Within PBEsol ΔSCF on r2SCAN+rVV10 geometries, a surface Zr atom (bonded to 6 O, and to Cl of the adsorbate; 1.4 Å below the adsorbate-free surface's top heavy atom; one of 2 alike) beside reacted AlCl3 (split into AlCl2 (on O and Zr) and Cl (on Zr)) on bare monoclinic ZrO2(-111) (coverage 0.75 per nm²) (remark: its lab check passed, but had no case like this; other products may be lower; less sure for a transition metal in a compound) is found to have a binding energy offset of the zirconium 3d5/2 photoemission peak from the substrate's own peak of -0.01 eV.